Simulation summary

1. AgP2VS6 (P2/c), sheet, 1 layer: optB88-vdW (remark: not the ground state) electron affinity (EA) 5.6 eV
2. CdSnO3 (R3c), (11-20) surface, 5.5 Å film: HSE06 electron affinity (EA) 4.7 eV
3. BaSI (0 1 0) (C2/m, no. 12), 6.4 Å thick film: HSE06 electron affinity (EA) 2.1 eV
4. Rb2KCoH6 (1 1 0) (Fm-3m, no. 225), 11.7 Å thick film: HSE06 electron affinity (EA) 1.4 eV
5. Mg2STe (11-20) (R3m, no. 160), 6.4 Å thick film: PBEsol electron affinity (EA) 3.3 eV
6. pseudobrookite-type iron dititanate (0 0 1), 15.0 Å thick film: PBEsol electron affinity (EA) 3.7 eV
7. AuGaTe3 (P-1), (001) surface, 12.5 Å film: r²SCAN electron affinity (EA) 5.0 eV
8. Li2H6PtO6 (P-3, no. 147), sheet, 1L nanosheet: HSE06+D3 electron affinity (EA) 0.9 eV
9. yttrium sesquitelluride (Y2Te3) (Fddd, no. 70), (0 0 1) slab, 12.9 Å thick film: r²SCAN electron affinity (EA) 3.8 eV
10. CsCdBiBr6 (11-20) (P312, no. 149), 3.6 Å thick film: HSE06 electron affinity (EA) 3.6 eV
11. MgAgInSe3 (0 1 0) (Cm, no. 8), 4.2 Å thick film: optB88-vdW electron affinity (EA) 3.9 eV
12. RbNaPb2As2 (11-20) (P3m1, no. 156), 8.5 Å thick film: MS1 electron affinity (EA) 2.9 eV
13. Rb2LiCrI6 (10-10) (P-3m1, no. 164), 6.8 Å thick film: r²SCAN electron affinity (EA) 4.1 eV
14. PbBiO2F (0 0 1) (P21/m, no. 11), 14.4 Å thick film: HSE06 electron affinity (EA) 1.8 eV
15. Ti2GeO6 (0 0 1) (P42/mnm, no. 136), 4.4 Å thick film: TASK electron affinity (EA) 3.0 eV
16. Ga4AlP3Sb2 (0 1 0) (Cm, no. 8), 8.1 Å thick film: HSEsol+SOC electron affinity (EA) 4.0 eV
17. CsAuClF2 (1 0 0) (C2/m, no. 12), 9.4 Å thick film: WC electron affinity (EA) 5.0 eV
18. Cu2HgSiSSe3 (Cm), (010) surface, 12.0 Å film: PBEsol electron affinity (EA) 4.7 eV
19. CdHg2Zn2Te5 (I-4m2), (100) surface, 6.7 Å film: PBEsol electron affinity (EA) 4.0 eV
20. Cd2OS (1 1 0) (I-42d, no. 122), 5.8 Å thick film: r²SCAN electron affinity (EA) 4.3 eV
21. Ga2AlBAs4 (0 1 0) (Cm, no. 8), 7.7 Å thick film: r²SCAN electron affinity (EA) 4.2 eV
22. Hg3S2Se (11-20) (P3m1, no. 156), 6.3 Å thick film: HSEsol+SOC electron affinity (EA) 4.5 eV
23. Ag2WSe4 (I-42m, no. 121), sheet, 2-layer stack: r²SCAN electron affinity (EA) 4.1 eV
24. Ag2GeSTe2 (Cmc21), (100) surface, 13.0 Å film: PBEsol electron affinity (EA) 4.5 eV
25. Sn2OFBr (1 1 0) (Cmme, no. 67), 10.3 Å thick film: MS-B86bl electron affinity (EA) 2.9 eV
26. YAgSe2 (0 0 1) (P212121, no. 19), 20.4 Å thick film: HSE06 electron affinity (EA) 4.3 eV
27. Zr2S3Se, sheet: r²SCAN electron affinity (EA) 5.3 eV
28. SnGe3Se3Te (11-20) (R3m, no. 160), 6.1 Å thick film: LDA electron affinity (EA) 4.5 eV
29. Cd6SSe5 (P31m), (10-10) surface, 12.8 Å film: HSE06 electron affinity (EA) 4.2 eV
30. CaB2C2 (1 0 0) (I4/mcm, no. 140), 10.7 Å thick film: HSE12 electron affinity (EA) 3.5 eV
31. CsPbTlBr6 (11-20) (P312, no. 149), 15.1 Å thick film: r2SCAN+rVV10 electron affinity (EA) 5.2 eV
32. PbSnSTe (0 1 0) (P21/m, no. 11), 4.3 Å thick film: TASK electron affinity (EA) 2.7 eV